DFT results

LAK ΔSCF on r2SCAN geometries predicts that an O atom (neighbours Ga at 1.86 Å (which has 4 O), Zn at 2.01 Å (4 O), In at 2.14 Å (5 O), In at 2.28 Å (5 O); 2.78 Å from the defect) at an O vacancy holding one H (charge +1; as H on metal; the missing O was bonded to 3 In and 1 Ga; nearest metals In at 2.2 Å, In at 2.2 Å, In at 2.3 Å, Ga at 2.4 Å and In at 3.1 Å) in amorphous phase of In-Ga-Zn-O with 4:1:1 cation stoichiometry (remark: not checked against measurements; a learned potential made the glass; without the cell's charged background, about 0.2 eV higher per unit of positive charge) has a core-level O 1s binding-energy shift (relative to its element's mean in the defect-free film) of 0.39 eV.

optB88-vdW//r2SCAN+rVV10 predicts that an inhibitor layer of hexafluoroacetylacetone (enol) (bound by Hhfac + OH* → C5HO2F6* + H2O) on a-SiO$_{2}$ slab with 4.1 surface OH per nm² (supercell area of 1.45 nm²) (remark: r2SCAN+rVV10 missed its lab check on layers' densities and losses; one patch of a glass that a learned potential made; the slab has a lower form; this layer may not form) has a reaction energy per added molecule (from 0 to 0.7 per nm²) of -0.19 eV, a reaction energy per added molecule (from 0.7 to 1.4 per nm²) of 0.17 eV and a reaction energy per added molecule (from 1.4 to 2.1 per nm²) of 0.04 eV.

rev-vdW-DF2 gives the elementary step SiHCH3* + * → SiCH3* + H* on Mo(110) (remark: this method missed its lab check; the saddle is mainly another motion than the bond's breaking) an activation barrier from the adsorbed reactant of 0.25 eV.

HSE06 on r2SCAN geometries predicts that an O atom (bonded to 2 In, 1 Ga and 1 Zn; 3.41 Å from the defect) at an O vacancy holding one H (charge +1; as H on metal; the missing O was bonded to 2 In and 2 Zn; nearest metals Zn at 1.8 Å, Zn at 1.8 Å, In at 2.6 Å, In at 2.7 Å and Ga at 2.8 Å) in a-InGaZnO$_{4}$ cooled at a rate of 270 × 10¹² K/s (remark: such values missed their lab check; a learned potential made the glass) has a quadrupole coupling C_Q of ¹⁷O of -2.09 MHz.

scalar-relativistic r2SCAN gives an isolated pair of neutral Cl and Tl atoms (lowest electronic state found, classical scattering by the repulsive part of the potential, by centre-of-mass energy) (remark: not checked against measurements) a momentum-transfer cross section (at 100 eV) of 4.51 Å², a momentum-transfer cross section (at 300 eV) of 2.77 Å², a momentum-transfer cross section (at 1000 eV) of 1.50 Å² and a momentum-transfer cross section (at 3000 eV) of 0.769 Å².

r2SCAN ΔSCF on r2SCAN+rVV10 geometries gives a surface Ru atom (bonded to 9 Ru, and to N of the adsorbate; 0.1 Å above the adsorbate-free surface's top heavy atom; one of 3 alike) beside reacted W(NtBu)2(NMe2)2 (split into C10H24N3W (on Ru) and C2H6N (on Ru)) on bare Ru(0001) (coverage 0.63 per nm²) (remark: its lab check passed, but had no case like this; other products may be lower) a core-level Ru 3d5/2 binding energy (from the Fermi level, calibrated to one measured line) of 279.86 eV, a core-level Ru 3d5/2 binding-energy shift (relative to the substrate's own line) of -0.13 eV, an initial-state part of the Ru 3d5/2 shift (relative to the substrate's own line) of -0.08 eV and a final-state (screening) part of the Ru 3d5/2 shift (relative to the substrate's own line) of -0.05 eV.

HSE06 hybrid DFT gives the $\mathrm{Cu_{i}}$ defect in zinc-blende Si$_{0.5}$Ge$_{0.5}$ in #216 (an ordered alloy, charge 0, spin 1/2, about Td symmetry, nucleus: Ge with 4 Si at 2.40 to 2.41 Å, 4.86 Å from the atom with the most spin, mean of 4 alike) (remark: probably depends on the cell's size; the isotropic part lacks core polarization) a principal ⁷³Ge hyperfine value (smallest in size) of -32.7 MHz, a principal ⁷³Ge hyperfine value (middle in size) of -32.7 MHz and a principal ⁷³Ge hyperfine value (largest in size) of -35.2 MHz.

PBE0-D3(BJ)//ωB97X-D3(BJ) predicts that the gas-phase dissociative electron attachment e⁻ + HfFCl → HfF⁻ + Cl (remark: not checked against measurements) has a thermochemical threshold energy at 0 K of 4.83 eV.